r2SCAN meta-GGA predicts that a (11-20) surface slab of LiCeCu2P2 (t ≈ 8 Å, outermost Ce atoms replaced with La) has an ionization energy of 3.24 eV.
r²SCAN0 predicts that monoclinic TiCr2MnO8 (Cm, No. 8) has a net moment of 0.58 μB/atom.
BEEF-vdW gives hexagonal KPbBi (P6_3mc, No. 186) (remark: doubtful: it includes the strain energy of another functional's geometry) an energy of formation of -0.24 eV/atom.
r2SCAN meta-GGA gives Zn-site Ga (Ga_Zn) (site 2 of 4) in orthorhombic BeZn4Se3Te2 (Imm2, No. 44) (sublattice concentration 1/12) a lattice constant a of 4.058 Å, a lattice constant b of 4.115 Å, a lattice constant c of 28.90 Å, a mean distance from the doped site to its 4 nearest neighbours of 2.651 Å and a change in volume per atom of 1.353 %.
vdW-DF2 gives a neutral vacant Li site (Va_Li) in monoclinic Li2HgHF6 (C2/m, No. 12) (30-atom simulation cell) a density of states within about 0.4 eV of the Fermi level of 0.241 states/eV per atom.
r2SCAN meta-GGA gives monoclinic Y3Ta6ON11 (Cm, No. 8) (pair in the middle configuration) (remark: doubtful: the reference from which the result counts may be unsound) an interaction energy of the pair (negative for attraction) of 0.022 eV.
MS-B86bl predicts that a neutral In interstitial in In3PAsSb (P-4m2) (24-atom cell, from the pure elements) (remark: doubtful: it includes the strain energy of another functional's geometry) has a defect formation energy of 1.77 eV.
BEEF-vdW gives the (001) surface of MgTi4O8 (F-43m) (8.4 Å film) a work function of 3.62 eV.